{"compound": "Sc8C3N", "space_group": "R-3m", "system": "neutral Sc vacancy (next to 3 C), 24-atom supercell", "method": "DFT-LDA", "density of states within about 0.4 eV of the Fermi level [states/eV per atom]": 0.799}